Simulation summary

[HSE06 (partly with r2SCAN force constants) + T-matrix and Boltzmann transport] 4H-SiC [P63mc, No. 186], manganese dopant on a silicon site, 4H, k-site Si, charge -1, 4 unpaired electrons, no electron–phonon scattering from free carriers, 1E20 cm^-3, 300 K, relaxation-time approx. (remark: the same calculation in r2SCAN missed its lab check on dopants that give free carriers; the defect's scattering is probably a little low; leaves out scattering by the defect's spin or reorientation; rough, as its electronic state depends on the k-points): cut-off frequency below which phonon modes account for 50% of the lattice heat conduction = 2.5 THz, phonon mean-free-path threshold below which 50% of heat conduction occurs = 1900 nm